Simulation summary

Q: What does PBEsol give for the band of the antisymmetric N-H stretch of weakly hydrogen-bonded NH2 bonded to Si (5 modes per cell) at the reacting site before the step Mo(CO)6 → Mo(CO)5* + CO on β-Si3N4(0001) with 6.0 NH2/nm² and 6.0 NH/nm² (cell area 1.5 nm²) (remark: such values missed their lab check in r2SCAN+rVV10)?
A: The harmonic band position averaged over modes with intensities as weights is 3509 cm^-1.